Calculated properties

Task: estimate the HSE06 result for interstitial hydrogen (Hᵢ) in tetragonal MgCuAs in P4/nmm, tetragonal.
Answer: acceptor level (-/0) above Ev 0.00 eV and acceptor level (-/0) below Ec 0.23 eV